Computed values

GaV2C MAX phase, ε_biax = +3% in the (0001) plane
functional: PBEsol
cell volume per atom: 12.0 Å3/atom

L12 Rh3Ti, +1.5% uniaxial strain parallel to [111]
functional: BEEF-vdW
density of states within about 0.2 eV of the Fermi energy: 0.982 states/eV per atom
mean magnitude of the group velocity on the Fermi surface: 3.866 10⁵ m/s
strain-induced change in total energy: 3.590 meV per atom
uniaxial stress (tension positive): 5.650 GPa